Calculated properties

At the r2SCAN level, In3Au5 (Cmcm) shows a density of states at the Fermi level with spin-orbit coupling of 0.28 per eV per atom.